Computed values

CaGa₂Si₂ in P3̄m1, #164
functional: r²SCAN
per-atom electron population of the occupied Ga(4s) states: 1.0
barycentre of the filled part of the Ga 4s band referenced to the Fermi energy: -7.34 eV
per-atom electron population of the occupied Ga(4p) states: 2.0
barycentre of the filled part of the Ga 4p band referenced to the Fermi energy: -4.50 eV
per-atom electron population of the occupied Si(3p) states: 3.3
barycentre of the filled part of the Si 3p band referenced to the Fermi energy: -2.95 eV